First-principles data

PBE predicts that a two-dimensional structure of Ge5O3Se3Sn has an effective mass of electrons of 1.41 mₑ.
LDA predicts that potassium tetrathioantimonate (K3SbS4) in Cmc2_1, #36 (+2% biaxial strain in the (001) plane, other dimensions held) has an effective mass of electrons of 0.45 mₑ.
PBEsol gives palmierite-type O8P2Sr3 (+2% uniaxial strain along [11-20]) an effective mass of electrons of 0.44 mₑ.
PBE+D3 gives SbSe3Sr in R-3, #148 an effective mass of electrons of 0.77 mₑ.
PBEsol gives BaClF in P4/nmm, #129 (+1.5% biaxial strain in the (001) plane) an effective mass of electrons of 0.55 mₑ.
PBE predicts that AlAuO3 in C2/c, #15 has an effective mass of electrons of 1.10 mₑ.
vdW-DF-C09 gives Ga2TeSe in P63mc an effective mass of electrons of 0.08 mₑ.
r2SCAN predicts that SiO2 in P6222 (+2% biaxial strain in the (11-20) plane, other dimensions held) has an effective mass of electrons of 0.52 mₑ. Experimentally, SiO2 (amorphous) has an electron mass of 0.5 m_e (film, tunnelling effective mass, thermally grown thin oxide, Fowler-Nordheim tunnelling).
r2SCAN predicts that BaIn2O5Sr in Cc, #9 (+1% uniaxial strain along [100]) has an effective mass of electrons of 0.30 mₑ.
mBJ predicts that CaIn2ZrO6 in R32 has an effective mass of electrons of 1.18 mₑ.
r2SCAN predicts that AlNbO4 in P21/c (remark: doubtful) has an effective mass of electrons of 1.13 mₑ.
PBEsol predicts that scandium sesquioxide (Sc2O3) in R3m, #160 (+1.2% uniaxial strain along [11-20]) (remark: doubtful) has an effective mass of electrons of 0.88 mₑ.